Calculated properties

With TM, we obtain for Ru2AlB2 (ruthenium aluminum boride) (Cmmm) a N(E) within ~0.2 eV of E_F of 0.334 states/eV per atom.
With WC, we obtain for NiAgAu2In2 (P3m1) a N(E) within ~0.2 eV of E_F of 0.303 states/eV per atom.
Calculations on LuSnO (lutetium tin oxide) (P4/nmm) (at the lattice parameters of GdSnO) with PBEsol+SOC yield a N(E) within ~0.2 eV of E_F of 0.198 states/eV per atom.
With r2SCAN meta-GGA, we obtain for LaNiRuGe2 (lanthanum nickel ruthenium germanide) (P4/nmm) (at the lattice parameters of LaNiRuSn2) a N(E) within ~0.2 eV of E_F of 0.530 states/eV per atom.
Calculations on MAX-phase niobium gallium carbide (under uniaxial strain of +0.5% in the [0001] direction) with HISS+SOC yield a N(E) within ~0.2 eV of E_F of 0.326 states/eV per atom, a strain energy per atom of 0.213 meV/atom and an axial stress under uniaxial loading (tensile positive) of 1.188 GPa.
Calculations on Fe3NiSi4 (R3) with DFT-LDA yield a N(E) within ~0.2 eV of E_F of 0.669 states/eV per atom, a spin polarization P close to the Fermi level of -34.76 % and a highest spin magnetic moment among all atomic sites of 0.517 Bohr magnetons.
Calculations on the V-Cr-Mn compound V4CrMn (P4/mmm) (biaxially strained by +2.4% in the (100) plane) with HSE06 hybrid DFT yield a N(E) within ~0.2 eV of E_F of 0.540 states/eV per atom.
With HSE06 hybrid DFT, we obtain for SrFe2Se6 (P-31m) a N(E) within ~0.2 eV of E_F of 0.201 states/eV per atom, a spin polarization P close to the Fermi level of -33.93 % and a highest spin magnetic moment among all atomic sites of 2.642 Bohr magnetons.
Calculations on LuCuAl4Ge2 (R-3m) with r2SCAN meta-GGA yield a N(E) within ~0.2 eV of E_F of 0.144 states/eV per atom.
Calculations on B31 rhodium germanide with r2SCAN+rVV10 yield a N(E) within ~0.2 eV of E_F of 0.456 states/eV per atom.
Calculations on CdMnO3 (cadmium manganese oxide) (I4/mcm) with DFT (PBEsol) (remark: not the ground state) yield a N(E) within ~0.2 eV of E_F of 0.078 states/eV per atom, a spin polarization P close to the Fermi level of 98.43 % and a highest spin magnetic moment among all atomic sites of 2.664 Bohr magnetons.
Calculations on Ca2MoO4 (calcium molybdenum oxide) (I4/mmm) with WC yield a N(E) within ~0.2 eV of E_F of 0.374 states/eV per atom.